First-principles data

At the GGA-PBEsol level, the band of the antisymmetric Si-O stretch of O bonded to two Si (one mode per cell) at the reacting site before the step O-SiMe3* + MoO2Cl2 → O-MoO2Cl* + SiMe3Cl (earlier: SiMe3(NMe2) binds at O-H and loses NMe2 as HNMe2) on α-cristobalite SiO2(101) with a single-silanol density of 4.9 nm⁻² (cell area 1.6 nm²) (remark: such values missed their lab check in r2SCAN+rVV10) shows a harmonic wavenumber of 1056 cm-1.
According to DD-PBE0 on HSE06 geometries, the complex formed by a substitutional Si impurity at the Hf site and a substitutional C impurity at the O site (Si(Hf)–C(O)) in HfO2 (space group #29) (charge -1, spin 1/2, on the O site with 4 Hf at a mean 2.18 Å, about C1 symmetry, nucleus: O with 4 Hf at 2.11 to 2.29 Å, 2.75 Å from the atom with the most spin) (remark: this charge is never the stable one; the electron may be partly the host's own; the sign means little, as η is near 1) has a quadrupole coupling eQVzz/h of ¹⁷O of -1.01 MHz.
According to G0W0@ωB97X-D3(BJ)//ωB97X-D3(BJ), gaseous S(NH2)2 (name: diamidosulfur) has a binding energy of occupied level 7 (counted from the highest, with levels of like energy grouped) of 17.7 eV.
According to r²SCAN+rVV10, the etch step H2O2(g) → H2O (near the surface, with no covalent bond to it) + O (on the site's own Ge and its neighbour Si), with the surface's Ge-Si (the named bond) parted (the first reaction of H2O2 near the Ge-Si dimer bond of (*Si)2(*SiH)GeH) on Si0.5Ge0.5(100)(2×1) with one H per dimer atom (near the site: one Si atom starts bonded to H at 1.49, Ge at 2.38, Ge at 2.39, Ge at 2.44 Å, 1.22 nm² cell) (remark: one random arrangement of the alloy) has a O-O distance at the transition state (a bond that the reaction breaks) of 1.71 Å and a lower bound on the transition state's imaginary frequency of 373 cm-1.
According to DD-r²SCAN, Ge on Zr's site next to Ti on Zr's site in monoclinic ZrO2 (space group P21/c) (in its lowest form at each charge) (remark: the pair may not be bound; not checked against measurements) has a relaxation volume (charge -3, Fermi level at the valence band top) of 12.7 Å³ and a relaxation volume (charge -3, Fermi level at the conduction band bottom) of 11.7 Å³.
According to RPBE//rev-vdW-DF2, the reaction cyclo[C(CH2)CCHCHCH]* → cyclo[C(CH)CCHCHCH]* + H* on Si-terminated PtSi(011) (axes b < a < c) precovered with 15.8 Si per nm² (1.58 nm² cell) (remark: the surface itself rearranges; the layer rearranges into a higher form than its reference, and a lower one may exist; the search may have missed a lower arrangement of the layer) has an activation barrier from the adsorbed reactant of 1.58 eV and an energy of the transition state less that on the clean surface, both relative to the gas of 0.24 eV.
According to r²SCAN-D4//ωB97X-D3(BJ), gas-phase DEA to AlCl2(hmds) forming AlCl2 + hmds⁻ (hmds: bis(trimethylsilyl)amido) (remark: not checked against measurements) has a thermochemical threshold energy at 0 K of 2.12 eV.
According to RPBE//rev-vdW-DF2, CHC(O)CHC(O)O adsorbed on Pt(111) (remark: the same calculation in rev-vdW-DF2 missed its lab check) has a formation energy (against CH4(g), H2O(g) and H2(g)) of 8.61 eV.